## CuPt-ordered AlGaAs2 [No. 160], +3% [0001] uniaxial strain
PBE results
lattice constant a: 4.047 Å
lattice constant c: 20.51 Å
density: 4.221 g/cm³
mean distance to the nearest neighbour: 2.497 Å
shortest distance from As to its first shell of neighbours: 2.492 Å
longest distance from As to its first shell of neighbours: 2.545 Å